compound & case & functional & remark & result \\
\hline
gaseous OsMe2 & name: dimethylosmium & ωB97M-V//ωB97X-D3(BJ) & - & ground-state spin multiplicity (2S + 1) 3 \\
gaseous SeOCl⁺ & cation of: chlorooxoselenium & ωB97M-V//ωB97X-D3(BJ) & - & ground-state spin multiplicity (2S + 1) 1 \\
gaseous AuI⁺ & cation of: gold monoiodide & ωB97M-V//ωB97X-D3(BJ) & - & ground-state spin multiplicity (2S + 1) 2 \\
gaseous Cr(Me-amd)3 & Me-amd: N,N'-dimethylacetamidinato & ωB97M-V//PBE0-D3(BJ) & - & ground-state multiplicity 4 \\
gaseous Fe(CO)3(PH3) & name: tricarbonyl(phosphine)iron & ωB97M-V//ωB97X-D3(BJ) & a ground state's spin is unsure & ground-state spin multiplicity (2S + 1) 3 \\
gaseous Y(iPr-fmd)2⁻ & anion of: bis(N,N'-diisopropylformamidinato)yttrium & ωB97M-V//ωB97X-D3(BJ) & a ground state's spin is unsure; more diffuse functions might bind the anion more; the ion is at best metastable & ground-state spin multiplicity (2S + 1) 1 \\
gaseous In(OSiH3) & name: (siloxo)indium & ωB97M-V//ωB97X-D3(BJ) & - & ground-state spin multiplicity (2S + 1) 1 \\
gaseous CoHI(CO)2(NO) & - & ωB97M-V//ωB97X-D3(BJ) & spin-contaminated & spin multiplicity of the ground state 1 \\
gaseous Ru(hfac)3 & hfac: hexafluoroacetylacetonato & ωB97M-V//PBE0-D3(BJ) & - & ground-state multiplicity 2 \\
gaseous RuCpMe & name: (cyclopentadienyl)(methyl)ruthenium & ωB97M-V//ωB97X-D3(BJ) & - & ground-state spin multiplicity (2S + 1) 1 \\
gaseous Nb(O)H & name: hydridooxoniobium & ωB97M-V//ωB97X-D3(BJ) & - & ground-state spin multiplicity (2S + 1) 3 \\
gaseous Te(SH)⁺ & cation of: (sulfanyl)tellurium & ωB97M-V//ωB97X-D3(BJ) & a ground state's spin is unsure & ground-state spin multiplicity (2S + 1) 3 \\
gaseous Co(NH2)(chd) & name: amido(1,3-cyclohexadiene)cobalt & ωB97M-V//ωB97X-D3(BJ) & a ground state's spin is unsure & ground-state spin multiplicity (2S + 1) 3 \\
gaseous RuS⁻ & anion of: ruthenium monosulfide & ωB97M-V//ωB97X-D3(BJ) & - & ground-state spin multiplicity (2S + 1) 4 \\
gaseous MoCl2(NCMe)⁺ & rearranged, cation of: (acetonitrile)dichloromolybdenum & ωB97M-V//ωB97X-D3(BJ) & - & ground-state spin multiplicity (2S + 1) 4 \\
gaseous Pt(dmap)2 & dmap: 1-dimethylamino-2-propoxo & ωB97M-V//PBE0-D3(BJ) & - & ground-state multiplicity 1 \\
gaseous RhH(PF3) & name: hydrido(trifluorophosphine)rhodium & ωB97M-V//ωB97X-D3(BJ) & - & ground-state spin multiplicity (2S + 1) 1 \\
gaseous MoCl2(CO)3⁺ & cation of: tricarbonyldichloromolybdenum & ωB97M-V//ωB97X-D3(BJ) & - & ground-state spin multiplicity (2S + 1) 2 \\
gaseous CoH(chd)⁺ & rearranged, cation of: (1,3-cyclohexadiene)hydridocobalt & ωB97M-V//ωB97X-D3(BJ) & spin-contaminated & ground-state spin multiplicity (2S + 1) 2 \\
gaseous IrBr2⁻ & anion of: iridium dibromide & ωB97M-V//ωB97X-D3(BJ) & - & ground-state spin multiplicity (2S + 1) 3 \\
gaseous Cr(CO)5(NMe3) & - & ωB97M-V//PBE0-D3(BJ) & - & ground-state multiplicity 1 \\
gaseous PdOBr⁻ & anion of: bromooxopalladium & ωB97M-V//ωB97X-D3(BJ) & - & ground-state spin multiplicity (2S + 1) 3 \\
gaseous Hf(CH3O)3(HCHO) & - & ωB97M-V//ωB97X-D3(BJ) & - & spin multiplicity of the ground state 2 \\
gaseous WCpH2⁻ & anion of: (cyclopentadienyl)dihydridotungsten & ωB97M-V//ωB97X-D3(BJ) & - & ground-state spin multiplicity (2S + 1) 3 \\